First-principles data

formula & system & theory & remark & result \\
\hline
neutral O atom interacting with a neutral Ru atom in vacuum & lowest state found, E(AB) − E(A) − E(B) & scalar-relativistic r²SCAN & not checked against measurements & potential energy of interaction with the atoms 0.45 Å apart 956.2 eV; potential energy of interaction with the atoms 0.5 Å apart 708.5 eV; potential energy of interaction with the atoms 0.6 Å apart 386.5 eV; potential energy of interaction with the atoms 0.7 Å apart 207.6 eV; potential energy of interaction with the atoms 0.8 Å apart 112.5 eV; potential energy of interaction with the atoms 0.9 Å apart 61.29 eV \\
neutral Ni atom interacting with a neutral Mo atom in vacuum & lowest state found, E(AB) − E(A) − E(B) & scalar-relativistic r²SCAN & not checked against measurements & potential energy of interaction with the atoms 0.25 Å apart 11869.7 eV; potential energy of interaction with the atoms 0.3 Å apart 7604.7 eV; potential energy of interaction with the atoms 0.35 Å apart 5099.0 eV; potential energy of interaction with the atoms 0.4 Å apart 3546.2 eV; potential energy of interaction with the atoms 0.45 Å apart 2523.3 eV; potential energy of interaction with the atoms 0.5 Å apart 1846.2 eV \\